Computed values

formula & symmetry & case & method & remark & result \\
\hline
intermetallic LaNi2ZnAl4 & Immm, no. 71 & interstitial iodine & r2SCAN meta-GGA & with one Al atom pushed out of its site, with the framework broken & binding energy (BE) of one additional I atom -2.90 eV \\
zirconium nitride Zr5N6 & C2/m, no. 12 & interstitial iodine & r2SCAN meta-GGA & with the framework broken & binding energy (BE) of one additional I atom -5.40 eV \\
hafnium niobium carbide HfNb5C4 & C2/m, no. 12 & interstitial iodine & r2SCAN meta-GGA & - & binding energy (BE) of one additional I atom -6.27 eV; volume change on inserting one I atom 24.7 Å^3; change in total cell magnetisation on addition of one iodine atom 0.00 Bohr magnetons \\